First-principles data

monoclinic hafnium oxide in P2₁/c, Cu_Hf defect, net spin moment: 1 μB for charge -2, 0 μB for charge -3
functional: HISS
remark: the host also self-traps holes; such values missed their lab check
emission width at 0 K (hole capture at charge -3): 0.53 eV